Relaxed structures from a DFT study of B on Si's site next to Mg on Si's site in SiC (P63mc); 4H polytype, on the quasi-cubic site of Si and the quasi-cubic site of Si

They can include metastable forms, forms that only their symmetry keeps from distorting, and reference structures, such as a clean host or a free molecule. Many lattices were held, and may come from another functional. Learned potentials proposed many of the starting structures, and made any amorphous part.

A supercell with the defect (1 B, 80 C, 1 Mg and 78 Si atoms, charge +1, net moment 2 μB), relaxed in HSE06:
160
Lattice="-6.1558 10.6622 0 7.6948 -2.6655 -10.0772 -12.3116 -5.3311 0" pbc="T T T"
Si -0.038 -5.356 -10.052
Si -3.095 -5.327 -10.076
Si -1.534 -2.66 -10.075
Si 1.558 -2.65 -10.057
Si 4.618 -2.657 -10.07
Si -9.225 0.005 -10.073
Si -3.012 0.02 -10.073
Si 0.064 -0.034 -10.068
Si -6.157 0.078 -10.051
Si -1.572 2.517 -10.058
Si -7.686 2.692 -10.066
Si 0 5.314 -10.064
B -4.778 2.785 -9.938
C -4.654 2.689 -8.278
C -6.157 -5.321 -8.19
C -3.086 -5.323 -8.187
C -4.614 -2.655 -8.191
C -1.541 -2.658 -8.185
C 1.545 -2.659 -8.176
C 4.618 -2.661 -8.186
C -7.689 -2.647 -8.194
C -9.227 0.007 -8.189
C -6.129 0.032 -8.19
C -3.073 0.009 -8.19
C 0.015 -0.005 -8.182
C 3.082 0.01 -8.193
C -10.777 2.667 -8.19
C -7.707 2.676 -8.181
C -1.549 2.651 -8.188
C 1.533 2.67 -8.19
C -6.173 5.343 -8.174
C 0.006 5.327 -8.181
C -3.08 5.328 -8.015
Si -4.622 -6.218 -7.564
Si -6.154 -3.542 -7.566
Si -3.082 -3.549 -7.554
Si -0.003 -3.544 -7.551
Si -7.69 -0.875 -7.563
Si -4.604 -0.888 -7.555
Si -1.533 -0.882 -7.555
Si 4.613 -0.883 -7.567
Si -9.238 1.783 -7.557
Si -6.155 1.81 -7.565
Si -3.117 1.795 -7.585
Si 0.001 1.77 -7.554
Si 3.079 1.785 -7.564
Si -4.655 4.429 -7.554
Si -1.52 4.427 -7.551
Si 1.546 4.444 -7.555
Si -0.002 7.11 -7.557
Si 1.549 -0.882 -7.546
Si -7.71 4.449 -7.549
Si -3.074 7.125 -7.544
C -7.711 -6.22 -5.683
C -3.083 -3.559 -5.651
C -9.238 -3.55 -5.668
C -6.161 -3.548 -5.674
C -10.77 -0.887 -5.661
C -7.689 -0.884 -5.668
C -4.616 -0.904 -5.65
C -1.542 -0.887 -5.661
C 1.539 -0.883 -5.653
C -12.314 1.778 -5.661
C -9.233 1.777 -5.664
C -6.151 1.781 -5.671
C -3.094 1.781 -5.679
C -0.005 1.776 -5.663
C -10.781 4.441 -5.673
C -7.701 4.442 -5.657
C -4.626 4.441 -5.65
C -1.535 4.438 -5.651
C -6.157 7.113 -5.655
C -3.076 7.119 -5.639
Si -6.178 -5.331 -5.093
Si -9.234 -5.323 -5.036
Si -7.7 -2.666 -5.046
Si -4.623 -2.688 -5.02
Si -1.542 -2.664 -5.039
Si -12.307 0.002 -5.039
Si -9.23 0.003 -5.041
Si -6.15 0.004 -5.048
Si -3.081 0.002 -5.046
Si -0.002 0.001 -5.035
Si -13.844 2.678 -5.036
Si -10.77 2.665 -5.049
Si -7.689 2.662 -5.045
Si -4.619 2.665 -5.035
Si -1.546 2.659 -5.044
Si 1.535 2.668 -5.041
Si -9.242 5.321 -5.044
Si -6.165 5.336 -5.034
Si -3.077 5.335 -5.041
Si -4.618 8.006 -5.03
C -10.779 -2.665 -3.151
C -7.707 -2.677 -3.152
C -6.145 -0.004 -3.162
C -3.084 -0.007 -3.156
C -7.675 2.65 -3.159
C -10.763 2.663 -3.159
C -1.543 2.662 -3.153
C -12.365 5.319 -3.239
C -9.235 -5.323 -3.14
C -4.632 -2.728 -3.067
C -12.311 0.003 -3.149
C -9.23 -0.002 -3.148
C -0.005 -0.002 -3.145
C -13.836 2.682 -3.132
C -4.61 2.667 -3.147
C -9.243 5.299 -3.15
C -6.164 5.332 -3.142
C -3.074 5.341 -3.145
C -7.699 7.986 -3.149
C -4.614 8.002 -3.141
Si -12.282 3.594 -2.562
Si -10.84 6.074 -2.554
Si -7.689 -4.452 -2.494
Si -10.778 -4.44 -2.518
Si -12.315 -1.775 -2.525
Si -9.24 -1.779 -2.523
Si -6.181 -1.775 -2.536
Si -3.075 -1.783 -2.517
Si -13.841 0.907 -2.526
Si -10.77 0.891 -2.526
Si -7.683 0.877 -2.523
Si -4.612 0.889 -2.522
Si -1.542 0.886 -2.518
Si -9.207 3.518 -2.528
Si -15.385 3.567 -2.521
Si -6.147 3.552 -2.522
Si -3.071 3.563 -2.522
Si -7.717 6.211 -2.523
Si -4.62 6.225 -2.52
Si -6.159 8.883 -2.517
C -6.328 -1.686 -0.676
C -12.026 3.888 -0.684
C -11.082 5.487 -0.683
C -9.121 8.946 -0.655
C -10.772 -4.435 -0.621
C -12.313 -1.757 -0.628
C -9.253 -1.775 -0.625
C -10.775 0.912 -0.628
C -7.679 0.874 -0.624
C -4.606 0.901 -0.623
C -1.533 0.906 -0.623
C -13.81 0.971 -0.626
C -9.141 3.461 -0.632
C -15.367 3.584 -0.623
C -6.13 3.557 -0.626
C -3.056 3.588 -0.625
C -13.787 6.187 -0.569
C -7.774 6.2 -0.623
C -4.631 6.233 -0.624
C -6.145 8.88 -0.621
Mg -10.853 7.692 -0.106
Si -13.846 -2.65 0
Si -15.386 0.036 -0.001
Si -12.301 0.019 0
Si -0.002 0.001 -0.001
Si -4.595 2.684 -0.003
Si -6.178 5.326 0
